Calculated properties

compound & space group & case & functional & mass per unit volume [g/cm3] & cohesion energy [eV/atom] & N(E$_F$) [per eV per atom] \\
\hline
NiMn$_2$Si$_6$ & Cmmm & nonmagnetic calculation & r2SCAN & 4.94 & 4.56 & 0.331 \\